DFT results

compound; space group; theory; result
monoclinic Ti3Si2Ge4; C2, #5; r2SCAN; "mean distance from Si to its 10 nearest neighbours 2.729 Å; mean distance from Ge to its 10 nearest neighbours 2.737 Å"
monoclinic ordered CrSn0.5Si1.5; C2, #5; PBEsol; "mean distance from Si to its 10 nearest neighbours 2.618 Å; mean distance from Sn to its 10 nearest neighbours 2.631 Å"
Ti2TaSi5Ge; P1; r2SCAN; mean distance from Si to its 10 nearest neighbours 2.683 Å
triclinic Nb2TaSi4Ge2; P1, #1; r2SCAN; mean distance from Si to its 10 nearest neighbours 2.723 Å